Task: estimate the rev-vdW-DF2 result for dissociation of adsorbed cyclo[C(CH2CH3)CH(O)CHCHCHCH] into cyclo[C(CH2CH2)CH(O)CHCHCHCH]* and H* on Ru(10-15) (remark: not checked against measurements).
Answer: energy change of the surface reaction, each species adsorbed on its own -0.35 eV

Task: estimate the rev-vdW-DF2 result for the elementary step SiF4* → SiF3* + F* at the Si/Ti-terminated (0001) surface of Ti5Si3 (remark: not checked against measurements; the program warned about an electronic state).
Answer: energy change of the surface reaction, each species adsorbed on its own -1.48 eV

Task: estimate the r²SCAN on r²SCAN+rVV10 geometries result for the reaction Si-Si + H2O → Si-OH + H-Si of one molecule with one Si-Si bond in amorphous SiO_x network with stoichiometry x = 1.5 (represented by Si44O66) (reaction at one typical bond 2.31 Å long, with 1 O and 3 Si around the attacked silicon and 3 O and 1 Si around the outgoing one, whose remaining bonds lie 105°, 111° and 116° from the reacting bond) (remark: the same calculation in r2SCAN+rVV10 missed its lab check on reaction energies; the glass is a bond-switching model).
Answer: energy of the product minus that of the free molecule plus the empty glass -0.15 eV

Task: estimate the HSE06-D3(BJ)//r²SCAN+rVV10 with a ωB97M-V cluster correction result for the etch step (*Si)3Si• + FNO(g) → (*Si)3SiF + NO(g) (the dangling bond taking F from FNO) on Si(111) capped by a monolayer of F, one on each topmost Si (surface unit cell of 1.15 nm²) (remark: not checked against measurements).
Answer: reaction energy ΔE = E(separated products) − E(separated reactants) -3.13 eV, energy of reaction from the isolated reactants to the adsorbed products, without desorption -3.22 eV and desorption energy (E_des) of the gas-phase product 0.09 eV

Task: estimate the rev-vdW-DF2//r²SCAN+rVV10 result for the reaction O-Hf(NEtMe)3* + O → O-Hf(NEtMe)2(NMeCHMe)* + OH (hydrogen abstraction by a radical; following O-H* + Hf(NEtMe)4 → O-Hf(NEtMe)3* + HNEtMe; the grafted Hf is bonded to one O and one OH of the surface) on SiO2(101) surface (α-cristobalite) bearing 4.9 OH/nm² as single silanols (surface cell area 1.63 nm²) (remark: not checked against measurements).
Answer: net reaction energy including product desorption, from separated reactants to separated products -0.80 eV

Task: estimate the r²SCAN+rVV10//rev-vdW-DF2 result for the H-transfer step from adsorbed NH2NH to the W(110) surface, NH2NH* → NHNH* + H* (remark: not checked against measurements).
Answer: energy change of the surface reaction, each species adsorbed on its own -0.98 eV

Task: estimate the r²SCAN+rVV10//rev-vdW-DF2 result for the reaction PF3* → PF2* + F* on Si-terminated hexagonal MoSi2(10-11) (remark: not checked against measurements; the surface itself rearranges).
Answer: energy change of the surface reaction, each species adsorbed on its own -0.83 eV

Task: estimate the optB88-vdW//rev-vdW-DF2 result for the elementary step CH3CH2CH2CH3* → CH3CH2CH2CH2* + H* at the Al/Ir-terminated (110) surface of IrAl (remark: not checked against measurements).
Answer: energy change of the surface reaction, each species adsorbed on its own -0.01 eV

Q: What does r²SCAN+rVV10 give for the reaction Si-O + HF → Si-F + H-O of one molecule with one Si-O bond in amorphous Si4O5N2 network (single typical site: bond length 1.61 Å, Si under attack with 2 O and 2 N neighbors, departing O with 2 Si neighbors and a bond angle of 167°) (remark: this method missed its lab check on reaction energies; a learned potential made the glass)?
A: The energy of the product minus that of the free molecule plus the empty glass is 0.14 eV.

Q: What does RPBE//rev-vdW-DF2 give for CH3CH(CH)NCHCNC(CH2)CH2* + O* -> CH3CH(C)NCHCNC(CH2)CH2* + OH* on Ni (111) (remark: not checked against measurements)?
A: The energy change of the surface reaction, each species adsorbed on its own is 0.02 eV.

Q: What does optB88-vdW//rev-vdW-DF2 give for the reaction dmap* → CH3CHCH2N(CH3)CH3* + O* on Al-terminated θ-CuAl2(001) (dmap: 1-dimethylamino-2-propoxide) (remark: not checked against measurements)?
A: The energy change of the surface reaction, each species adsorbed on its own is -1.41 eV.

Q: What does r²SCAN+rVV10//rev-vdW-DF2 give for MoOCl4(a) + H(a) → MoOCl3(a) + HCl(a) on Mo3Si(110) (Si-terminated) (remark: this method puts whole depositions too far uphill)?
A: The energy change of the surface reaction, each species adsorbed on its own is 0.46 eV.